Computed values

* tetragonal CaAuMg3 (space group I4mm, #107): WC density of states within about 0.2 eV of the Fermi level 0.574 states/eV per atom
* blue gold (AuIn2), [001], [110] shear strain component = +3.6%: LDA (remark: doubtful: the k-mesh, or the interpolation on it, may be too coarse) density of states within about 0.2 eV of the Fermi level 0.348 states/eV per atom, mean Fermi velocity 11.35 10⁵ m/s
* ReSSe (space group Cm): r2SCAN+D3(BJ) density of states within about 0.2 eV of the Fermi level 0.357 states/eV per atom
* orthorhombic ordered Ta0.5Nb0.5W (space group Pmmm, #47), biaxially strained by +1.5% in the (001) plane: PBEsol density of states within about 0.2 eV of the Fermi level 0.688 states/eV per atom, mean Fermi velocity 6.741 10⁵ m/s, energy relative to the unstrained cell 6.530 meV/atom, mean in-plane stress, positive in tension 4.455 GPa
* B2 VRu, +2.4% strain applied along the [111] axis: LDA density of states within about 0.2 eV of the Fermi level 1.622 states/eV per atom, mean Fermi velocity 3.068 10⁵ m/s, energy relative to the unstrained cell 6.467 meV/atom, uniaxial stress, positive in tension 6.739 GPa
* tetragonal YbNi2As2 (space group I4/mmm, #139), biaxially strained by +1% in the (100) plane: PBEsol (remark: doubtful: the average over energy may be far from the value at the Fermi level itself, and can even change the other way) density of states within about 0.2 eV of the Fermi level 0.972 states/eV per atom
* tetragonal YCr2Ge2 (space group I4/mmm, #139): r²SCAN density of states within about 0.2 eV of the Fermi level 0.391 states/eV per atom, largest spin moment on one atom 3.409 μB
* Cs2N2F (space group C2/m): MS1 density of states within about 0.2 eV of the Fermi level 0.526 states/eV per atom